{"formula": "La4Pt6ZnHgSn8", "sg": "I-42m", "xc": "PET-MAD-S 1.6 (machine-learned potential)", "remark": "doubtful: the cell and its end members may not have kept one structure", "enthalpy of mixing ΔH_mix from the P-4m2 end members La2Pt3ZnSn4 and La2Pt3HgSn4 [meV atom⁻¹]": -3.865}